V(O) in α-quartz SiO2 [P3221] (defect charge -1, electron spin 1/2, point symmetry ~C1) was studied in PBEsol on HSE06 geometries (remark: a lower, rearranged state exists), where its total oxygen spin population equals 0.34 electrons and its total silicon spin population equals 0.66 electrons.